Computed values

Task: estimate the r²SCAN result for interstitial He in Hf2RhPdSnAs in R3m.
Answer: binding energy of one added He atom -1.07 eV, volume that one added He atom takes up 2.7 Å³ and change of the cell's net moment with one He atom added 0.00 μB

Q: What does r²SCAN give for interstitial He (Heᵢ) in CaPd₃O₄ in No. 223 (remark: in a cell of 16 atoms)?
A: The binding energy of one added He atom is -2.29 eV and the volume that one added He atom takes up is 5.5 Å³.

Q: What does r²SCAN give for interstitial He (Heᵢ) in Al₄CO₄ in No. 36?
A: The binding energy of one added He atom is -0.31 eV, the volume that one added He atom takes up is 1.2 Å³ and the change of the cell's net moment with one He atom added is 0.00 μB.

Task: estimate the MS2 result for interstitial He in Y3Pt4 in R-3 (remark: in a cell of 14 atoms).
Answer: binding energy of one added He atom -2.10 eV and volume that one added He atom takes up 7.3 Å³

Q: What does r²SCAN give for interstitial He (Heᵢ) in V₂O₅ in No. 62?
A: The binding energy of one added He atom is -0.36 eV, the volume that one added He atom takes up is 14.3 Å³ and the change of the cell's net moment with one He atom added is 0.00 μB.

Q: What does r²SCAN give for interstitial He (Heᵢ) in Si₂ON₂ in No. 60?
A: The binding energy of one added He atom is -0.34 eV, the volume that one added He atom takes up is 3.9 Å³ and the change of the cell's net moment with one He atom added is 0.00 μB.

Q: What does r²SCAN give for interstitial He in Y2CSe in P63/mmc?
A: The binding energy of one added He atom is -1.57 eV, the volume that one added He atom takes up is 4.8 Å³ and the change of the cell's net moment with one He atom added is 0.00 μB.

Task: estimate the r²SCAN result for interstitial He (Heᵢ) in LuTi₄C₂O₄ in No. 10.
Answer: binding energy of one added He atom -0.57 eV, volume that one added He atom takes up 2.0 Å³ and change of the cell's net moment with one He atom added 0.00 μB

Task: estimate the r²SCAN result for interstitial He in Mg2Hf4N in P-3m1 (remark: in a cell of 21 atoms).
Answer: binding energy of one added He atom -2.00 eV and volume that one added He atom takes up 6.4 Å³

Q: What does BEEF-vdW give for interstitial He in FePtP6 in C2/m (remark: in a cell of 16 atoms)?
A: The binding energy of one added He atom is -0.13 eV and the volume that one added He atom takes up is 1.0 Å³.

Q: What does r²SCAN give for interstitial He (Heᵢ) in Zr₂AlN in No. 194?
A: The binding energy of one added He atom is -1.67 eV, the volume that one added He atom takes up is 4.5 Å³ and the change of the cell's net moment with one He atom added is 0.00 μB.

Task: estimate the SCAN result for interstitial He (Heᵢ) in HfO₂ in No. 148 (remark: in a cell of 18 atoms).
Answer: binding energy of one added He atom -0.43 eV and volume that one added He atom takes up 3.6 Å³

Task: estimate the r²SCAN result for interstitial He (Heᵢ) in Ir₄Cu₂Ga₉ in No. 146 (remark: in a cell of 15 atoms).
Answer: binding energy of one added He atom -1.02 eV and volume that one added He atom takes up 3.6 Å³

Q: What does r²SCAN give for interstitial He (Heᵢ) in Y₃IrC in No. 62 (remark: in a cell of 20 atoms)?
A: The binding energy of one added He atom is -1.45 eV and the volume that one added He atom takes up is 4.2 Å³.

Q: What does r²SCAN give for interstitial He (Heᵢ) in RbKAl₂Ta₂O₆F₆ in No. 8 (remark: in a cell of 18 atoms)?
A: The binding energy of one added He atom is -0.17 eV and the volume that one added He atom takes up is 3.1 Å³.

Q: What does r²SCAN give for interstitial He (Heᵢ) in TiGe in No. 62?
A: The binding energy of one added He atom is -3.56 eV, the volume that one added He atom takes up is 8.0 Å³ and the change of the cell's net moment with one He atom added is 0.00 μB.